Calculated properties

Q: What does r2SCAN meta-GGA give for the (010) surface of SiBAs in Imm2?
A: The work function φ is 4.86 eV.

Task: estimate the r2SCAN meta-GGA result for cubic ErHg(211) in Pm-3m.
Answer: work function φ 3.53 eV

Task: estimate the GGA-PBEsol result for tetragonal Pd5Au2O8(101) in P41212.
Answer: work function φ 5.80 eV

Q: What does r2SCAN meta-GGA give for tetragonal Ag5In12Sn(116) in I422?
A: The work function φ is 4.05 eV.

Q: What does r2SCAN meta-GGA give for trigonal Li2In3Sn3(01-12) in P-3m1?
A: The work function φ is 3.83 eV.

Q: What does r2SCAN meta-GGA give for the (12-33) surface of Fe7Co2 in P-3m1?
A: The work function φ is 4.18 eV.

Q: What does r²SCAN+rVV10 give for the (01-15) surface of KIn2Sb2 in R-3m?
A: The work function φ is 3.74 eV.

Q: What does GGA-PBEsol give for tetragonal Ag3In8Ga(112) in P422?
A: The work function φ is 4.09 eV.

Q: What does r2SCAN meta-GGA give for cubic TcBe3(110) in Pm-3m?
A: The work function φ is 4.89 eV.

Q: What does r2SCAN meta-GGA give for monoclinic Sc4Zr2SiS5(131) in C2/m?
A: The work function φ is 3.00 eV.

Task: estimate the r2SCAN meta-GGA result for tetragonal Ta2NbRe2(112) in I4/mmm.
Answer: work function φ 4.27 eV

Task: estimate the DFT-LDA result for tetragonal CaPt2Be2(116) in I4/mmm.
Answer: work function φ 3.94 eV

Q: What does r2SCAN meta-GGA give for monoclinic Sc10Ti4N15(22-1) in C2/m?
A: The work function φ is 3.16 eV.

Q: What does r2SCAN meta-GGA give for the (100) surface of Rb4K4Pt in I4/m?
A: The work function φ is 2.25 eV.

Task: estimate the r²SCAN+rVV10 result for orthorhombic Bi2As(010) in Imma.
Answer: work function φ 3.88 eV

Task: estimate the r2SCAN meta-GGA result for cubic Na2PdSn(100) in F-43m.
Answer: work function φ 2.92 eV